Compound  Case  Method  Remark  Result
(0001)-oriented wurtzite ZnO with a hydroxyl-terminated surface carrying 5.6 bridged OH groups/nm²  reaction Ru(tmm)(CO)3 → RuC7H6O3* (in which the surface's O-H bond parts; Ru(tmm)(CO)3 = tricarbonyl(trimethylenemethane)ruthenium) at a full inhibitor layer of (dimethylamino)trimethylsilane (bound by SiMe3(NMe2) + H* → SiC3H9* + C2H7N; 2.8 per nm²), less one molecule per cell,, supercell area 1.44 nm², p_gas = 10 Pa  transition-state theory on rev-vdW-DF2//r2SCAN+rVV10  not checked against measurements; other bonds change too; the polar slab has an unscreened field; with estimated vibrations  log10 of the reverse rate constant in s⁻¹ at 250 °C 5.1
bare TiN(100)  tricarbonyl(trimethylenemethane)ruthenium adsorbed on a full inhibitor layer of isopropanol (bound by iPrOH → C3H7O* + ½ H2; 5.0 per nm²), 1.78 nm² cell  r2SCAN+rVV10  not checked against measurements  molecular ΔE_ads (negative for binding) -0.47 eV
clean Ru(0001) surface  reaction [C4H9S]* + Ru(acac)3 → acac* + [C4H9S]Ru(acac)2 (Ru(acac)3 = tris(acetylacetonato)ruthenium) at a full inhibitor layer of butanethiol (bound by BuSH → C4H9S* + ½ H2; 5.7 per nm²), less one molecule per cell,, supercell area 1.57 nm², p_gas = 10 Pa  transition-state theory on optB88-vdW//r2SCAN+rVV10  not checked against measurements; a structure isn't fully relaxed; a surface atom is drawn up, over an unknown barrier; from a constrained structure, not a true saddle; with estimated vibrations  log10 of the rate constant from the adsorbed state in s⁻¹ at 250 °C -50.3
amorphous TiO2 with 4.1 OH/nm²  reaction O-H* + Ru(dmpd)2 → O-Ru(dmpd)* + Hdmpd (Ru(dmpd)2 = bis(2,4-dimethylpentadienyl)ruthenium), lateral cell area: 1.46 nm²  HSE06-D3(BJ)//r2SCAN+rVV10  not checked against measurements; one patch of a glass that a learned potential made  overall energy change from isolated reactants to isolated products (with annealing of the surface) 0.19 eV
clean W(110) surface  trichloro(cyclopentadienyl)hafnium adsorbed on a full inhibitor layer of aniline (bound by aniline → C6H6N* + ½ H2; 2.7 per nm²), less one molecule per cell,, supercell area 1.48 nm², p_gas = 10 Pa  transition-state theory on optB88-vdW//r2SCAN+rVV10  not checked against measurements; with estimated vibrations  log10 of the fractional coverage of physisorbed or chemisorbed intact molecules in equilibrium with the gas at 250 °C, not counting reactions -0.8
amorphous HfO2 with 6.7 OH/nm²  reaction O-H* + Hf(OiPr)4 → O-Hf(OiPr)3* + iPrOH (Hf(OiPr)4 = tetraisopropoxohafnium), supercell area 2.39 nm², p_gas = 10 Pa  transition-state theory on HSE06-D3(BJ)//r2SCAN+rVV10  r2SCAN+rVV10 missed its lab check on sticking probabilities; one patch of a glass that a learned potential made  Arrhenius activation energy of the reaction from the adsorbed state at 250 °C 0.75 eV; log10 of the rate constant from the adsorbed state in s⁻¹ at 250 °C 5.5; log10 of the reverse rate constant in s⁻¹ at 250 °C 12.8; log10 of the reaction probability at 250 °C 0.0
amorphous SiO2 with 4.1 OH/nm²  reaction O-H* + SiH2I2 → O-SiHI2* + H2 at a full inhibitor layer of (dimethylamino)trimethylsilane (bound by SiMe3(NMe2) + H* → SiC3H9* + C2H7N; 2.8 per nm²), lateral cell area: 1.45 nm²  r2SCAN+rVV10  not checked against measurements; one patch of a glass that a learned potential made; the slab has a lower form  ΔETS (vs. separated reactants) 1.81 eV; activation barrier from the adsorbed state 2.23 eV; change in transition-state energy due to the inhibitor (inhibited − uninhibited, most favorable site on each) 1.19 eV; reaction energy with the products still adsorbed, referenced to the separated reactants -0.43 eV; overall energy change of reaction from isolated reactants to isolated products -0.43 eV
clean Cu(111) surface  reaction Si(OH)(OtBu)3 → C12H27O4Si* + H* (by O-H scission; Si(OH)(OtBu)3 = tris(tert-butoxy)(hydroxy)silane), lateral cell area: 1.48 nm²  rev-vdW-DF2//r2SCAN+rVV10  r2SCAN+rVV10 missed its lab check on barriers  activation barrier from the adsorbed state 0.97 eV; ΔETS (vs. separated reactants) 0.03 eV
amorphous Si3N4, surface groups: 4.3 NH2/nm² + 4.3 NH/nm²  reaction N-H* + HfCl4 → N-HfCl3* + HCl at a full inhibitor layer of octylphosphonic acid (bound by OctPO3H2 + NH2* → PC8H18O3* + NH3; 4.3 per nm²), lateral cell area: 1.16 nm²  optB88-vdW//r2SCAN+rVV10  not checked against measurements; from a constrained structure, not a true saddle; its edge-sharing tetrahedra may be unusually reactive; one patch of a glass that a learned potential made; the slab has a lower form  ΔETS (vs. separated reactants) 3.44 eV; activation barrier from the adsorbed state 4.00 eV; change in transition-state energy due to the inhibitor (inhibited − uninhibited, most favorable site on each) 4.66 eV
Si(100)-(2×1), with one H on each dimer atom, carrying the product of Si-H* + MoCp2H2 → Si-MoH2(C5H5)* + CpH  reaction MoH2(C5H5)* + H2 → MoH3* + CpH, supercell area 1.18 nm², p_gas = 10 Pa  transition-state theory on optB88-vdW//r2SCAN+rVV10  not checked against measurements; the precursor's own reaction is doubtful  activation energy from the local Arrhenius slope for gaseous product desorption at 250 °C 2.59 eV; log10 of the desorption rate constant of the gaseous product in s⁻¹ at 250 °C -6.8
bare cubic TaN(100), distorted  (cyclopentadienyl)tris(dimethylamido)hafnium adsorbed, lateral cell area: 1.54 nm²  transition-state theory on rev-vdW-DF2//r2SCAN+rVV10  not checked against measurements; a structure isn't fully relaxed; includes a rearrangement of the surface; its electronic state is in doubt; the ideal slab's distortion is peculiar to this cell  Arrhenius Ea for molecular desorption at 250 °C 2.71 eV; log10 k_des (k_des in s⁻¹) for desorption of the intact molecule at 150 °C -8.7; log10 k_des (k_des in s⁻¹) for desorption of the intact molecule at 250 °C -2.5; log10 k_des (k_des in s⁻¹) for desorption of the intact molecule at 350 °C 1.6; log10 k_des (k_des in s⁻¹) for desorption of the intact molecule at 450 °C 4.6
hydroxylated monoclinic ZrO2(-111), with 4.5 bridging OH per nm²  MoCl5 adsorbed on a full inhibitor layer of trimethoxy(propyl)silane (bound by Si(nPr)(OMe)3 + H* → SiC5H13O2* + CH4O; 2.3 per nm²), less one molecule per cell,, 1.33 nm² cell  transition-state theory on rev-vdW-DF2//r2SCAN+rVV10  not checked against measurements; with estimated vibrations  Arrhenius Ea for molecular desorption at 400 °C 1.14 eV; log10 k_des (k_des in s⁻¹) for desorption of the intact molecule at 250 °C 6.7; log10 k_des (k_des in s⁻¹) for desorption of the intact molecule at 400 °C 9.2; log10 k_des (k_des in s⁻¹) for desorption of the intact molecule at 550 °C 10.7